First-principles data

| Crystal | System | Theory | Remark | Result |
|---|---|---|---|---|
| β-Si3N4(0001) slab with 6.0 NH2 and 6.0 NH surface sites per nm² | reaction N-H* + Si3H8 → N-SiH2(SiH3)* + SiH4 (first ligand exchange), A_cell = 1.50 nm² | r2SCAN+rVV10 | this method missed its lab check on barriers; a higher saddle may lie on the way; the saddle covers only part of the step | ΔE‡ relative to the adsorbed reactants 1.21 eV; transition state energy ETS referenced to the non-interacting reactants 0.74 eV; backward activation energy from the adsorbed product complex 1.60 eV; overall barrier Eb (biggest climb from any state to a downstream state, up to and including desorption) 1.21 eV |
| α-cristobalite SiO2(101) surface with 4.9 single silanol groups/nm² | reaction Y-O-H* + SiCl4 → Y-O-SiCl3* + HCl (next cycle's ligand exchange; following O-H* + YCp3 → O-Y(C5H5)2* + CpH and then O-Y(C5H5)2* + H2O → O-Y(C5H5)(OH)* + CpH and then O-Y(C5H5)(OH)* + H2O → O-Y(OH)2* + CpH; the grafted Y is bonded to three O and one OH of the surface), A_cell = 1.63 nm² | HSE06-D3(BJ)//r2SCAN+rVV10 | r2SCAN+rVV10 missed its lab check on barriers; a barrierless path may exist; a higher saddle may lie on the way; a surface group had already gained or lost an atom, unlike in the equation; the starting fragment isn't quite the equation's | ΔE‡ relative to the adsorbed reactants 0.67 eV; transition state energy ETS referenced to the non-interacting reactants -0.47 eV; activation energy of the back reaction from an intermediate 1.33 eV; overall barrier Eb (biggest climb from any state to a downstream state, up to and including desorption) 0.71 eV |
| Ge(111), with one H on each top Ge atom | etch step (*Ge)3Ge(NH2) + HF(g) → (*Ge)2GeF(NH2) + *GeH (HF breaking the Ge-Ge back bond), 1.25 nm² cell | rev-vdW-DF2//r2SCAN+rVV10 | r2SCAN+rVV10 missed its lab check on barriers; a higher saddle may lie on the way; a lower path may exist | reaction barrier with respect to the adsorbed reactant 2.27 eV; apparent activation barrier relative to the separated reactants 1.63 eV; energy barrier for the back reaction 1.15 eV |